Q: What does r2SCAN meta-GGA give for EuCu2Si2 (space group I4/mmm, No. 139)?
A: The crystallographic density Dx is 6.78 g/cc, the cohesive energy is 4.36 eV/atom and the density of states at the Fermi energy is 0.59 per eV per atom.